Simulation summary

Crystal	Space group	Case	Functional	Remark	Result
In2O3 (amorphous)	-	O atom (neighbours In at 2.08 Å (which has 5 O), In at 2.15 Å (5 O), In at 2.22 Å (5 O)), defect-free, quenched sample 3, 1 eV broadening, energy scale calibrated to ZnO's measured peak	r²SCAN with a full core hole	such values missed their lab check; a learned potential made the glass	O K-edge onset energy (σ = 0.25 Mb) 531.05 eV; spectral centroid E_c of the oxygen K-edge absorption in the range 528 to 548 eV 538.06 eV; O K-edge XANES peak energy (peak 1 of 4) 532.9 eV; O K-edge absorption peak energy (2nd of 4 peaks) 536.8 eV; energy position of peak 3 of 4 in the O K-edge absorption spectrum 542.8 eV; O K-edge XAS peak position (4th of 4 peaks) 545.4 eV
the coherent interface of C54 TiSi2(001) with O-terminated α-quartz SiO2(0001)	-	matched at 1:1 surface cells, rotated by 0.1°, SiO2 strained by -2.9% and -3.4%, with a the shortest axis and c the longest	DFT-PBEsol	not checked against measurements; an idealized interface; the partner is strained, as a thick film wouldn't be; the bare oxygen-rich face may have a lower form	work of separation for cleavage within the TiSi2, with its interfacial layer left attached 3.63 J/m²
adsorbate-free Mo (110) facet	-	surface Mo atom (bonded to H and 10 Mo; level with the adsorbate-free surface's top heavy atom; one of 4 alike) beside the adsorbed product of the step H2 → H* + H* (H2 dissociates at a bond to H), coverage 0.89 per nm²	r²SCAN ΔSCF on r²SCAN+rVV10 geometries	the product may have lower forms	Mo 3d5/2 BE (vs. E_F, one-point calibration to experiment) 227.75 eV; Mo 3d5/2 CLS relative to the substrate component -0.14 eV; initial-state contribution to the substrate-referenced molybdenum 3d5/2 binding-energy shift 0.00 eV; final-state contribution to the Mo 3d5/2 core-level shift relative to the substrate peak -0.14 eV
NiSi	Pnma	N migration by the interstitial mechanism	DFT (r2SCAN)	not checked against measurements; one hop wasn't confirmed by a DFT saddle, so a barrier may be higher; reaching this path from the most stable site may cost more	E_m along [100] (no ZPE) 0.91 eV; [100] migration barrier ΔE_mig including zero-point vibrational energy (ZPVE) 0.88 eV
thermal ALD of Ir on Ir(111) from Ir(EtCp)(CO)2, then chd	-	doses: 10 Pa for 2 s then 100 Pa for 10 s, with 5 s purges, chd: 1,3-cyclohexadiene	a mean-field microkinetic model on rev-vdW-DF2 (worse than guessing on published processes)	this model missed its lab check; the precursor already loosens a ligand as it lands; the model has no sink for the precursor's carbon, so any that stays limits growth; by-products leave only because the model's crowding weakens their binding; self-limited growth, with solid C favoured; not yet steady	net growth per cycle (GPC) of Ir at 100 °C 0.17 atoms/nm²
Si(001)-(2×1) surface terminated with hydrogen except at the reaction site	-	band of the twist of SiH2 bonded to two Si (one mode per cell) at the reacting site before the step Cl* + H* → HCl(g) (with both atoms from the first of two neighbouring top atoms that aren't dimerised (SiH-Cl and SiH-H); each site atom also has an outer H), 2.4 nm² cell	rev-vdW-DF2	not checked against measurements	surface-normal component of the infrared intensity per cell 0.0 km/mol
magnesium-doped wurtzite ZnO (16.7% of cation sites)	-	(0001) film at +3% biaxial strain, one quasi-random Zn40Mg8O48 cell	r²SCAN+rVV10	not checked against measurements	static dielectric tensor component ε_11 = ε_22 at constant strain (3 ∥ c) 8.43; ε_33^S (static) 9.93
ligand exchange between MoCl5 and SiH3N(CH3)2 to give Mo(N(CH3)2)Cl4 and SiH3Cl in the gas phase	-	-	ωB97M-V//ωB97X-D3(BJ)	not checked against measurements	H(products) − H(reactants) at 298 K -83.2 kJ/mol; reaction Gibbs energy Δ_rG at 100 °C and 1 bar -81.5 kJ/mol; reaction Gibbs energy Δ_rG at 200 °C and 1 bar -80.2 kJ/mol; reaction Gibbs energy Δ_rG at 300 °C and 1 bar -78.9 kJ/mol; reaction Gibbs energy Δ_rG at 400 °C and 1 bar -77.5 kJ/mol
cubic diamond (C)	-	substitutional Sb (Sb_C), with the pure elements as reservoirs	rev-vdW-DF2 with HSE06 band edges	not converged with the cell's size; not checked against measurements	formation energy with the Fermi level at midgap 14.98 eV; ground-state defect charge for E_F − E_V = E_g/2 1 e
gaseous BiF2	-	name: bismuth difluoride	B2GP-PLYP-D3(BJ)//ωB97X-D3(BJ)	not checked against measurements	vertical ionization potential 8.75 eV; AIE 8.68 eV; vertical electron affinity EA_v 1.49 eV
a-InGaZnO4 obtained at a quenching rate of 3 K ps⁻¹	-	O atom (bonded to 2 In and 3 Zn; to 2 In and 2 Zn without the defect; 3.58 Å from the defect) at interstitial H (charge -1; as a hydroxyl; nearest metals Ga at 2.4 Å, Ga at 2.4 Å, Zn at 2.5 Å, In at 3.1 Å and In at 3.2 Å)	DFT (r2SCAN)	not checked against measurements; a learned potential made the glass; metals trap two of the electrons, and in HSE06 such forms are almost never as stable as charge +1; includes a lasting rearrangement of the glass; without the cell's charged background, about 0.2 eV higher per unit of positive charge; with the core hole its sign may differ	initial-state O 1s core-level shift (CLS) from the mean O binding energy in the defect-free film -0.20 eV; initial-state O 1s core-level binding energy shift relative to the same atom in the defect-free structure -0.08 eV
amorphous In-Ga-Zn oxide (In:Ga:Zn = 1:3:2)	-	O atom (neighbours Ga at 1.85 Å (which has 4 O), Ga at 1.87 Å (4 O), Zn at 2.14 Å (3 O), Zn at 2.31 Å (4 O); 2.53 Å from the defect) at an O vacancy (charge 0; the missing O was bonded to 1 Ga and 3 Zn; nearest metals Zn at 1.4 Å, Ga at 1.6 Å, Zn at 2.0 Å, Zn at 2.0 Å and Ga at 3.1 Å)	LAK ΔSCF on r²SCAN geometries	not checked against measurements; a learned potential made the glass	O 1s BE shift vs. mean O BE of the defect-free film 0.48 eV